Computed values

compound  case  theory  remark  O 1s core ionization energy (relative to the vacuum level of the surface with no adsorbate, calibrated using one experimental peak) [eV]  oxygen 1s core-electron binding energy shift (ΔCEBE) from the same level in the substrate [eV]
hydroxylated m-HfO2(-111) with terminal and bridging OH coverages of 2.3 and 2.3 nm⁻²  surface O atom (bonded to Hf, and to Hf of the adsorbate; level with the adsorbate-free surface's top heavy atom) beside the adsorbed product of the step O-H* + O-HfI3* → (O)2HfI2* + HI (earlier: HfI4 binds at O-H and loses I as HI), coverage 0.76 per nm²  PBEsol ΔSCF on r2SCAN+rVV10 geometries  its lab check passed, but had no case like this; the product may have lower forms  534.73  -0.62
α-cristobalite SiO2(101) with OSiMe3 and OH coverages of 2.4 and 2.4 nm⁻²  O atom (in a molecule with no bond to the surface; bonded to C; accepting an H bond from O) of intact adsorbed acetic acid, coverage 0.61 per nm²  HSE06 ΔSCF on r2SCAN+rVV10 geometries  its lab check passed, but had no case like this; one of several forms of this termination; at best metastable, as a reacted form is lower  537.11  -0.12